Crystal & Space group & Case & Functional & Remark & Q_eff for a-axis diffusion via divacancies at 300 °C, E_f + Em [eV] \\
\hline
TiSi2 & Fddd & 0.2 at.% excess Ti, with a the shortest axis and c the longest & PBEsol + dilute-defect thermodynamics & the same calculation in r2SCAN missed its lab check on diffusion in compounds; a lower path may exist & 7.03 \\